Computed values

Compound  Symmetry  Case  Theory  Remark  Result
tetragonal Ba4AuGa  P4/mmm, tetragonal  -  PBEsol  -  intrinsic resistivity at 300 K 82.1 μΩ cm
monoclinic GaScInN3  P2/m, monoclinic  -  HSE06  -  atomic volume 11.1 Å³/atom
tetragonal AlBP2  P-4m2, tetragonal  under biaxial strain of +1% in the (001) plane  B3LYP  -  theoretical minimum direct band gap 2.236 eV
rhombohedral boron monoselenide (BSe)  R-3m, rhombohedral  -  r2SCAN+D3(BJ)  doubtful: the cell may not be fully relaxed  length of lattice vector c 21.09 Å; crystal density 4.632 g/cc
rhombohedral LaCuO3  -  [0001] axis strained by +2.4%, remaining dimensions unchanged  LDA  -  average DOS within approximately ±0.2 eV of the Fermi level 0.283 states/eV per atom
tetragonal B2NP  P-4m2, tetragonal  under biaxial strain of +1.6% in the (001) plane  PET-OMat-S (machine-learned potential)  -  κl,avg (300 K) 53.56 W/(m·K); κL perpendicular to c at 300 K 55.76 W/(m·K); κph ∥ c at 300 K 49.16 W/(m·K); average lattice thermal conductivity of the isotopically pure crystal at 300 K 55.68 W/(m·K)
rhombohedral NbPdS2  R-3m, rhombohedral  -  PET-OMat-S (machine-learned potential)  -  G_VRH 37.39 GPa; VRH Young's modulus 99.46 GPa; single-crystal elastic constant C11 127.8 GPa; single-crystal elastic constant C12 46.00 GPa; single-crystal elastic constant C13 68.32 GPa; single-crystal elastic constant C33 361.4 GPa
Mo2RuNi  Pmm2  -  MACE-MPA-0 (machine-learned potential)  without LO-TO splitting  highest-frequency Γ mode without LO–TO splitting 173 1/cm